- B1 lead sulphide, C_i defect: r2SCAN+rVV10 with HSE06 band edges (remark: a lower state may be missing; a charge may not be stable; a further charge may be stable; this method missed its lab check) highest stable defect charge state 4 e
- the reaction Ni(tmeda)Cl2* + H* → Ni(tmeda)Cl* + HCl* on Ni/Si-terminated NiSi(111) precovered with 2.6 H per nm², 1.54 nm² cell, tmeda: tetramethylethylenediamine: optB88-vdW//rev-vdW-DF2 (remark: the same calculation in rev-vdW-DF2 missed its lab check on clean surfaces' barriers; an adsorbed state may be short-lived; the layer rearranges into a higher form than its reference, and a lower one may exist) activation barrier with respect to the separately adsorbed reactants 1.30 eV
- amorphous In-Ga oxide (In:Ga = 2:1), O atom (bonded to 3 In and 1 Ga; 2.44 Å from the defect) at interstitial H (charge -1; as H on metal; nearest metals In at 1.9 Å, In at 1.9 Å, Ga at 2.6 Å, In at 3.2 Å and Ga at 3.3 Å): r²SCAN (remark: not checked against measurements; a learned potential made the glass; usually not the lowest form at this charge; includes a lasting rearrangement of the glass; without the cell's charged background, about 0.2 eV higher per unit of positive charge; with the core hole its sign may differ) ΔEB(O 1s, initial state) with respect to the pristine-film O average -0.42 eV, initial-state contribution to the O 1s binding energy shift, referenced to the same atom with no defect present -0.14 eV
- reaction Ti(CH3)Cl3* → Ti(CH3)Cl2* + Cl* on Al-terminated γ-TiAl(110) precovered with 6.6 C2H5 per nm², in-plane cell area 1.37 nm²: r2SCAN+rVV10//rev-vdW-DF2 (remark: the same calculation in rev-vdW-DF2 missed its lab check on clean surfaces' barriers; the barrier may be far too high, as the path may not begin at the reactant's lowest pose; the surface itself rearranges; the layer rearranges into a higher form than its reference, and a lower one may exist; may include a further rebuilding of the surface; the barrier may be far too high, as the top wasn't joined to the reactant; no saddle, as the path falls straight to the products; the slab's lower magnetic state isn't used) peak energy of the proposed reaction pathway with respect to the gaseous reactant 1.05 eV
- (100) surface of δ-ZnCl2, reaction Zn* + Cl* + H2O(g) → Zn(OH)* + HCl(g) at a top Zn atom (originally bonded to 4 Cl), surface area of 1.82 nm² per cell: rev-vdW-DF2//r2SCAN+rVV10 (remark: not checked against measurements) ligand uptake energy (negative = exothermic) 0.40 eV
- carborundum (SiC) (P63mc), C vacancy at the C core of the sessile vacancy-type Frank partial, 4H, 1/4[0001] Burgers vector, ⟨11-20⟩ line, (0001) fault, lowest core configuration found, one defect per 12.3 Å of dislocation line: r²SCAN (remark: this method missed its lab check in Si; may include the metastable core's own relaxation) binding energy to the dislocation (positive = attractive) at a Fermi level 0.57 eV above the VBM 3.46 eV, binding energy to the dislocation (positive = attractive) at a Fermi level 1.74 eV above the VBM 4.68 eV
- elemental tantalum (Ta) (Im-3m), Ru randomly substituted for Ta, defect-to-lattice-site ratio 12.0:100, frozen ions, orientationally averaged: PBEsol + Kubo-Greenwood residual resistivity ρ0 19.0 micro-ohm cm, ρ_res/c (c = defect concentration) 1.6 μΩ cm per % of sites
- amorphous Al2O3 bearing 7.2 OH groups per square nanometer, W atom (in a molecule with no bond to the surface; bonded to 6 C) of intact adsorbed W(CO)6, coverage 0.90 × 10¹⁴ cm⁻²: HSE06 ΔSCF on r2SCAN+rVV10 geometries (remark: its lab check passed, but had no case like this; one small patch, and a learned potential made the glass; the surface is metastable, as it has a lower form; its calibration, in a metal, may not carry over; a bond of the surface opens; less sure for a transition metal in a compound) W 4f7/2 BE (vs. E_vac of the adsorbate-free surface, one-point calibration to experiment) 36.92 eV
- vacancy-compensated Er-doped Pca2₁ HfO2, Er on 6.25% of cation sites and vacancies on 1.56% of O sites, Hf30Er2O63 SQS (one configuration), (111) film strained biaxially by -2%, collective polarization reversal with role reversal of polar and spacer layers: r²SCAN (remark: not checked against measurements) switching barrier Eb 59.3 meV per formula unit, E_reversed − E_initial (dopants fixed in place) 16.9 meV per formula unit, Psp (half the switching charge along c) 51.6 μC cm⁻²
- H_i close to the Si(111)–SiO2 boundary, depth of 3.4 Å in amorphous SiO2 from interface 1, 1 O neighbor(s) in charge state +1, 1 Si neighbor(s) in charge state -1: HSE06 (remark: one site in one model; its rebonding leaves an atom further out short of a bond) total spin magnetic moment (q = -1) 0.00 μB, shortest interatomic distance from the H atom to a bonded neighbour, Si, charge state -1 1.464 Å, intrinsic atomic orbital charge, H atom, q = -1 -0.19 e
- amorphous gallium zinc oxide with an atomic Ga:Zn ratio of 2:1, Ga atom (bonded to 4 O; 3.50 Å from the defect) at interstitial H (charge +1; as a hydroxyl; nearest metals Zn at 2.4 Å, Ga at 2.4 Å, Ga at 2.6 Å, Zn at 2.6 Å and Ga at 2.8 Å): HSE06 on r2SCAN geometries (remark: such values missed their lab check; a learned potential made the glass; includes a lasting rearrangement of the glass) ⁷¹Ga quadrupolar coupling constant C_Q 16.7 MHz
- Cl-terminated Si0.5Ge0.5(100)-(2×1) (one Cl per dimer atom), F atom (in FN; bonded to N) of reacted NF3 (split into FN (on Ge and Si), F (on Si) and F (on Ge)), coverage 0.82 × 10¹⁴ cm⁻²: r2SCAN ΔSCF on r2SCAN+rVV10 geometries (remark: one random arrangement of the alloy; other products may be lower; less sure, as electrons probably drifted into a level that the hole pulls down) F 1s BE (vs. E_vac of the adsorbate-free surface, one-point calibration to experiment) 690.95 eV
- amorphous indium gallium zinc oxide with an atomic ratio of In:Ga:Zn = 1:2:1, In atom (bonded to 5 O; 3.23 Å from the defect) at an O vacancy with one H 3.3 Å away (charge -1; as H on metal; the missing O was bonded to 2 Ga and 1 Zn; the metals nearest to the vacant site are In at 1.5 Å, Ga at 1.8 Å, Zn at 2.1 Å, In at 3.2 Å and Ga at 3.3 Å): HSE06 on r2SCAN geometries (remark: such values missed their lab check, which had only other elements; a learned potential made the glass; metals trap two of the electrons, and in HSE06 such forms are almost never as stable as charge +1) ¹¹⁵In NQCC (C_Q) 251 MHz
- Si2H6* → SiH3SiH2* + H* on Mo(321) already carrying 6.3 × 10¹⁴ I adatoms/cm², in-plane cell area 1.11 nm²: r2SCAN+rVV10//rev-vdW-DF2 (remark: the same calculation in rev-vdW-DF2 missed its lab check on clean surfaces' barriers; the layer rearranges into a higher form than its reference, and a lower one may exist; an adsorbate has partly split; an adsorbed state may be short-lived; it may split as it lands; the saddle is mainly another motion than the bond's breaking) intrinsic activation energy of the surface step, from the adsorbed reactant 0.17 eV
- gas-phase ligand exchange SiH3N(CH3)2 + SiH(CH3)3 → SiH4 + Si(CH3)3(N(CH3)2): transition-state theory with Eckart tunneling on r2SCAN-D4//ωB97X-D3(BJ) (remark: not checked against measurements) common logarithm of the high-pressure limiting rate coefficient in cm³ molecule⁻¹ s⁻¹ at 100 °C -31.7, common logarithm of the high-pressure limiting rate coefficient in cm³ molecule⁻¹ s⁻¹ at 200 °C -28.4, common logarithm of the high-pressure limiting rate coefficient in cm³ molecule⁻¹ s⁻¹ at 300 °C -26.2, common logarithm of the high-pressure limiting rate coefficient in cm³ molecule⁻¹ s⁻¹ at 400 °C -24.6
- rutile SnO2 (P42/mnm), Sb on Sn's site next to Zn on Sn's site, charge 0, spin 1/2, about Cs symmetry, nucleus: Sn with 6 O at 1.99 to 2.16 Å, 2.16 Å from the atom with the most spin: HSE06 atomic spin population (Voronoi partitioning) -0.006 electrons, Ns↑ − Ns↓ in the atom's PAW sphere -0.003 electrons, integrated p spin density inside the atomic PAW sphere -0.007 electrons, d-projected spin magnetization within the atom's PAW sphere -0.002 electrons, f-electron spin density integrated over the atomic PAW sphere 0.001 electrons